Simulation summary

- SiHCl3* → SiHCl2* + Cl* step on Si-terminated TaSi2(10-12) at a N(CH3)2 precoverage of 3.9 nm⁻², periodic surface cell of 1.53 square nanometres: harmonic transition-state theory on RPBE//rev-vdW-DF2 (remark: the barrier may be too low, as DFT didn't follow the whole path; the reactant is unbound in this method, so this means little) log10 k_fwd (s⁻¹) at 200 °C -5.4, log10 k_fwd (s⁻¹) at 300 °C -2.2, log10 k_fwd (s⁻¹) at 400 °C 0.1
- reaction Ru(dmbd)(CO)3* → Ru(CH3C(CH2)C(CH2)CH2)(CO)3* + H* on Al-terminated RuAl(100) precovered with 22.3 Ru per nm², 1.61 nm² cell, dmbd: 2,3-dimethylbutadiene: harmonic transition-state theory on optB88-vdW//rev-vdW-DF2 (remark: the same calculation in rev-vdW-DF2 missed its lab check on clean surfaces' barriers; an adsorbed state may be short-lived; it may split as it lands; the search may have missed a lower arrangement of the layer; may be too fast, as any rise to the separated fragments isn't counted) log10 k_fwd (s⁻¹) at 200 °C 10.5, log10 k_fwd (s⁻¹) at 300 °C 10.9, log10 k_fwd (s⁻¹) at 400 °C 11.3
- reaction Ir(C2H4)2(Cp)* → Ir(C2H4)(Cp)* + C2H4* on Ir(211) precovered with 5.5 H per nm², periodic surface cell of 1.82 square nanometres: harmonic transition-state theory on optB88-vdW//rev-vdW-DF2 (remark: the same calculation in rev-vdW-DF2 missed its lab check on clean surfaces' barriers; an adsorbate's ring lies on the surface, and has nearly left its metal; may be too fast, as any rise to the separated fragments isn't counted) log10 k_fwd (s⁻¹) at 200 °C 8.9, log10 k_fwd (s⁻¹) at 300 °C 9.7, log10 k_fwd (s⁻¹) at 400 °C 10.2
- reaction Rh(acac)(CO)2* → Rh(CH3C(O)CHC(CH2)O)(CO)2* + H* on Rh(211) precovered with 5.6 CH3 per nm², 1.78 nm² cell, acac: acetylacetonate: harmonic transition-state theory on r2SCAN+rVV10//rev-vdW-DF2 (remark: the same calculation in rev-vdW-DF2 missed its lab check on clean surfaces' barriers; the slab's lower magnetic state isn't used; may be too fast, as any rise to the separated fragments isn't counted) log10 k_fwd (s⁻¹) at 200 °C 8.9, log10 k_fwd (s⁻¹) at 300 °C 9.5, log10 k_fwd (s⁻¹) at 400 °C 9.9, log₁₀ of the reaction probability per gas-surface collision at 300 °C, without blocking by the layer 0.0
- surface decomposition of AlHCl2* to AlCl2* + H* on the Al termination of Ni2Al3(10-11): harmonic transition-state theory on r2SCAN+rVV10//rev-vdW-DF2 (remark: the same calculation in rev-vdW-DF2 missed its lab check on barriers) log10 k_fwd (s⁻¹) at 200 °C 7.3, log10 k_fwd (s⁻¹) at 300 °C 8.3, log10 k_fwd (s⁻¹) at 400 °C 9.0, log₁₀(k_−1/s⁻¹), reverse step, per site with θ = 1 for each reacting adsorbate, T = 300 °C 10.2, log10 of the reactive sticking probability at 300 °C 0.0
- reaction Al(iPr-amd)(CH3)* → Al(iPr-amd)* + CH3* on Al-terminated NiAl(100), iPr-amd: N,N'-diisopropylacetamidinate: harmonic transition-state theory on RPBE//rev-vdW-DF2 (remark: a much lower path may exist) log10 k_fwd (s⁻¹) at 200 °C 12.8, log10 k_fwd (s⁻¹) at 300 °C 13.1, log10 k_fwd (s⁻¹) at 400 °C 13.1, log₁₀(k_−1/s⁻¹), reverse step, per site with θ = 1 for each reacting adsorbate, T = 300 °C 12.5
- SiCHCH2* dissociating to CH2CH* + Si* on Al/Cu-terminated η2-CuAl(001) (b < c < a): harmonic transition-state theory on rev-vdW-DF2 (remark: this method missed its lab check on barriers) log10 k_fwd (s⁻¹) at 200 °C 7.5, log10 k_fwd (s⁻¹) at 300 °C 8.5, log10 k_fwd (s⁻¹) at 400 °C 9.2, log₁₀(k_−1/s⁻¹), reverse step, per site with θ = 1 for each reacting adsorbate, T = 300 °C 6.7
- the reaction Pt(C2H5)F5* → PtF5* + C2H5* on Pt(111): harmonic transition-state theory on r2SCAN+rVV10//rev-vdW-DF2 (remark: the same calculation in rev-vdW-DF2 missed its lab check on barriers; only an estimate, as no saddle converged) log10 k_fwd (s⁻¹) at 200 °C -6.0, log10 k_fwd (s⁻¹) at 300 °C -2.8, log10 k_fwd (s⁻¹) at 400 °C -0.5, log₁₀(k_−1/s⁻¹), reverse step, per site with θ = 1 for each reacting adsorbate, T = 300 °C -2.6